At the transition-state theory on ωB97M-V//r2SCAN+rVV10 level, the reaction O-H* + SiMe3(NEt2) → O-SiMe3* + HNEt2 (SiMe3(NEt2) = (diethylamino)trimethylsilane) on methylated amorphous SiO2 (a model of SiOCH), with 2.8 Si-CH3 and 1.4 OH per nm² (1.45 nm² cell, gas at 10 Pa) (remark: r2SCAN+rVV10 missed its lab check on sticking probabilities; one patch of a glass that a learned potential made; the slab may have a lower form) shows a Arrhenius activation energy of the reaction from the adsorbed state (250 °C) of 0.50 eV, a log10 of the rate constant of the reaction from the adsorbed state in s⁻¹ (250 °C) of 6.8, a log10 of the reverse rate constant in s⁻¹ (250 °C) of -0.1 and a log10 of the reaction probability per collision (250 °C) of -4.5.
At the transition-state theory on r2SCAN+rVV10 level, the reaction Mo(NtBu)2(NMe2)2 → Mo(NtBu)2(NMe2)* + NMe2* (Mo(NtBu)2(NMe2)2 = bis(tert-butylimido)bis(dimethylamido)molybdenum) at a full inhibitor layer of butanethiol (bound by BuSH → C4H9* + S* + ½ H2; 2.7 per nm²), less one molecule per cell, on bare W(110) (1.48 nm² cell, gas at 10 Pa) (remark: not checked against measurements; with estimated vibrations) shows a Arrhenius activation energy of the reaction from the adsorbed state (250 °C) of 0.37 eV, a log10 of the prefactor of the reaction from the adsorbed state in s⁻¹ (250 °C) of 9.3, a log10 of the rate constant of the reaction from the adsorbed state in s⁻¹ (250 °C) of 5.8, a log10 of the reverse rate constant in s⁻¹ (250 °C) of 11.8 and a log10 of the forward rate per site in s⁻¹, ignoring the reverse reaction (250 °C) of -0.5.